First-principles data

Si$_{7}$C in Pmm2, -2.4% [100] uniaxial strain by HSE06 → calculated band gap 0.00 eV